First-principles data

formula	symmetry	method	remark	mixing enthalpy with respect to Fm-3m MgSe and Fm-3m HgSe [meV/atom]
ordered Mg0.75Hg0.25Se	Pm-3m	WC	doubtful: it includes the strain energy of another functional's geometry	26.49